Calculated properties

compound  space group  case  method  remark  result
zinc-blende InAs  F-43m  vanadium (V, which isn't a vacancy) on In's site  r²SCAN+rVV10 with HSE06 band edges  this method missed its lab check  only stable charge 0.00 e
4H-SiC  -  complex formed by a C-on-Si antisite defect and a C-on-Si antisite defect (C$_{Si}$–C$_{Si}$), 4H polytype, charge +2, C1 symmetry, local vibrational mode: the 2nd highest of 4 found about its light atoms  RPBE at r²SCAN's lattice  the structure may be metastable in r2SCAN; the structure changed as it relaxed; further local modes may be missing; may lie within the host's longitudinal optical band  harmonic wavenumber 1007 cm-1
low-density a-InGaZnO$_{4}$ (ρ = 4.75 g/cm³)  -  Ga atom (neighbours O at 1.84, 1.87 and 1.87 Å; H at 1.62 Å; nearest metal Zn at 3.16 Å; 1.62 Å from the defect) at an O vacancy holding two H (charge 0; as two H on metals; the missing O was bonded to 2 In, 1 Ga and 1 Zn; nearest metals In at 2.0 Å, Ga at 2.3 Å, In at 2.5 Å, Zn at 2.5 Å and Zn at 3.4 Å)  r²SCAN ΔSCF  not checked against measurements; a learned potential made the glass  core-level Ga 2p binding-energy shift (relative to its element's mean in the defect-free film) 0.09 eV
C  Fd-3m  O on C's site, in its lowest form at each charge  DFT-r2SCAN  -  lowest principal value of the elastic dipole (positive if it expands the crystal) (charge -1, Fermi level at the valence band top) -3.6 eV; middle principal value of the elastic dipole (positive if it expands the crystal) (charge -1, Fermi level at the valence band top) 17.6 eV; highest principal value of the elastic dipole (positive if it expands the crystal) (charge -1, Fermi level at the valence band top) 27.4 eV
gas-phase reaction Te(NEt2)2 → Te(NHEt)(NEt2) + C2H4  -  -  PBE0-D3(BJ)  not checked against measurements  activation enthalpy at 298 K (one step) 247.7 kJ/mol; activation entropy at 298 K and 1 bar (one step) -5 J/(mol K)
H_i point defect near the interface of a-Al$_{2}$O$_{3}$ on a-InGa$_{3}$Zn$_{2}$O$_{8}$  -  depth of 0.6 Å in amorphous InGa$_{3}$Zn$_{2}$O$_{8}$ from interface 1, 1 O neighbor(s) in charge state +1, 1 Zn neighbor(s) in charge state -1  DFT-r2SCAN  one site in one model; one charge is only metastable; the glass itself may hold the carrier; the same calculation in HSE06 missed its lab check  transition level above valence band of amorphous InGa3Zn2O8 (+1/-1) 2.53 eV
otherwise H-passivated Ge(110) surface  -  reaction P(SiH3)3(g) → P(SiH3)2* + SiH3* (dissociative adsorption) at two bonded surface atoms (bare Ge and bare Ge), surface cell area 1.36 nm²  RPBE//r²SCAN+rVV10  not checked against measurements  adsorption energy before reaction (negative if bound) 0.21 eV; reaction energy (from the separated reactants to the product) -0.10 eV
α-cristobalite SiO$_{2}$(101) with 4.9 Q³ silanols/nm²  -  C atom (in a molecule with no bond to the surface; bonded to 3 H and Si; one of 3 alike) of intact adsorbed SiMe3(OEt), surface concentration Γ = 0.61 nm⁻²  PBEsol ΔSCF on r²SCAN+rVV10 geometries  its lab check passed, but had no case like this  core-level C 1s binding energy (from the vacuum level of the adsorbate-free surface, calibrated to one measured line) 289.70 eV
gas-phase reaction GaF(OH)2 → Ga(OH)2 + F  -  -  a collision-limit estimate on CCSD(T)//PBE0-D3(BJ)  not checked against measurements  log10 of an upper bound on the high-pressure rate constant in s⁻¹ (200 °C) -40.8; log10 of an upper bound on the high-pressure rate constant in s⁻¹ (300 °C) -30.7; log10 of an upper bound on the high-pressure rate constant in s⁻¹ (400 °C) -23.6
SiClF/NbSi$_{2}$(10$\bar{1}$2) (Si-terminated)  -  -  optB88-vdW//rev-vdW-DF2  the same calculation in rev-vdW-DF2 missed its lab check  formation energy (against HF(g), SiH4(g), HCl(g) and H2(g)) -2.59 eV
iridium–platinum neutral-atom pair in isolation  -  lowest-energy electronic solution found, head-on encounter, energy as E$_{CM}$  scalar-relativistic LDA  not checked against measurements  distance of closest approach (at 1000 eV) 0.778 Å; distance of closest approach (at 3000 eV) 0.589 Å
anosovite-type Ta$_{3}$N$_{5}$  -  Cu substitutional on Ta (Cu$_{Ta}$), Wyckoff position 8f, coordinated by 6 N at 2.09 Å on average  DFT-HSE06  this method missed its lab check  highest stable charge 2 e
substitutional Mo on the Al site at the Σ3 (111)[1$\bar{1}$0] symmetric tilt grain boundary of CsCl-type NiAl  -  one solute per 0.57 nm² of boundary area  DFT-r2SCAN  not checked against measurements  Rice-Wang change in the work of separation per solute atom (negative if embrittling) (solute left where the cleavage finds it) 1.01 eV; change in the work of separation per area (solute left where the cleavage finds it) 0.28 J/m²; free-surface segregation energy from a substitutional site in bulk NiAl (negative if bound) (solute left where the cleavage finds it) 0.21 eV
pyridine adsorbed on fluorinated bixbyite Y2O3(111), with 3.1 bridging F per nm²  -  coverage 0.52 per nm², intact  ωB97M-V//r²SCAN+rVV10  not checked against measurements  adsorption energy (negative if bound) -1.42 eV
clean (0001) facet of Ru  -  MoCl5 adsorbed on a full inhibitor layer of pyridine (bound by pyridine → pyridine*; 2.5 per nm²), less one molecule per cell,, 1.57 nm² surface unit cell  transition-state theory on optB88-vdW//r²SCAN+rVV10  not checked against measurements; with estimated vibrations  Arrhenius activation energy of molecular desorption (400 °C) 5.11 eV; log10 of the rate constant of molecular desorption in s⁻¹ (250 °C) -30.6; log10 of the rate constant of molecular desorption in s⁻¹ (400 °C) -19.7; log10 of the rate constant of molecular desorption in s⁻¹ (550 °C) -12.7
S-doped Cu Σ5 (210)[001] symmetric tilt grain boundary (fcc)  -  one solute per 0.86 nm² of boundary area  RPBE  only its sign in r2SCAN was checked against measurements  Rice-Wang change in the work of separation per solute atom (negative if embrittling) (solute left where the cleavage finds it) -1.25 eV
CoSi  P2$_{1}$3  unsupported (100) film with a thickness of 0.66 nm, made, ordered adsorption of 5.2 O atoms per nm² on the upper surface of a film 12 atomic layers thick, both surfaces ending in Co/Si and cut 0.87 Å above the next Co/Si layer, current flow at 300 K along the in-plane <100> direction that conducts less  DFT-r2SCAN  not checked against measurements; magnetic here, unlike the bulk, perhaps spuriously  ballistic conductance per width (Fermi level shifted by -0.2 eV) 3.21 G₀/nm; ballistic conductance per width (Fermi level shifted by -0.1 eV) 2.22 G₀/nm; ballistic conductance per width (Fermi level shifted by +0.1 eV) 2.02 G₀/nm; ballistic conductance per width (Fermi level shifted by +0.2 eV) 1.71 G₀/nm
wurtzite-type Zn$_{0.67}$Mg$_{0.33}$O containing 2.08 at.% substitutional sulfur on an anion basis  -  zero stress, one Zn$_{32}$Mg$_{16}$O$_{47}$S special quasirandom structure (SQS), single-domain  DFT-PBEsol  the same calculation in r2SCAN+rVV10 missed its lab check  piezoelectric constant d33 14.9 pm/V; piezoelectric constant d31 -6.9 pm/V; piezoelectric constant d15 -11.4 pm/V; piezoelectric constant d33,f of a clamped film (along c) 7.47 pm/V
monoclinic HfO$_{2}$  -  interstitial C (C$_{i}$), total magnetization (μB): 1 for q = -1, 0 for q = -2, metastable minimum for q = -1  HISS  one charge is never the lowest (negative U)  mass-weighted displacement ΔQ between the charge states (-1/-2) 2.91 amu^½ Å; largest displacement of an atom between the charge states (-1/-2) 0.28 Å
Cu$_{2}$O(100) with 5.6×10¹⁴ cm⁻² bridging OH (copper native oxide model)  -  reaction CoCp(CO)2 → Co(C5H5)(CO)* + CO (CoCp(CO)2 = dicarbonyl(cyclopentadienyl)cobalt), 1.43 nm² supercell, gas pressure 10 Pa  transition-state theory on rev-vdW-DF2//r²SCAN+rVV10  this method missed its lab check on sticking probabilities; a structure isn't fully relaxed  log10 of the net rate per site in s⁻¹, ignoring competing reactions (150 °C) -11.0; log10 of the net rate per site in s⁻¹, ignoring competing reactions (250 °C) -8.5; log10 of the net rate per site in s⁻¹, ignoring competing reactions (350 °C) -6.9; log10 of the net rate per site in s⁻¹, ignoring competing reactions (450 °C) -5.9
Mo$_{2}$RuB$_{2}$  Pnnm  r2SCAN cell and atomic positions, with b > a > c  LAK  -  ballistic conductance per area (across the (111) plane) 0.727 ×10¹⁵ S/m²
otherwise unpassivated GaN(10$\bar{1}$0) surface  -  reaction Cl* + H* → HCl(g) (recombinative desorption) at two bonded surface atoms (Ga-Cl and N-H), surface cell area 1.32 nm²  RPBE//r²SCAN+rVV10  not checked against measurements  reaction energy (to the separated products) 2.52 eV
gas-phase reaction NbCl5 + SiH4 → NbHCl4 + SiH3Cl  -  -  ωB97M-V//PBE0-D3(BJ)  not checked against measurements  activation enthalpy at 298 K (one step, from separated reactants) 70.6 kJ/mol; Gibbs energy of activation at 298 K and 1 bar (one step, from separated reactants) 111 kJ/mol; Gibbs energy of activation at 500 K and 1 bar (one step, from separated reactants) 140 kJ/mol; Gibbs energy of activation at 700 K and 1 bar (one step, from separated reactants) 168 kJ/mol
gaseous NiO2  -  name: nickel dioxide  B2GP-PLYP-D3(BJ)//ωB97X-D3(BJ)  not checked against measurements; the double hybrid and the other functionals disagree; a ground state's spin is unsure  anion vertical detachment energy 4.21 eV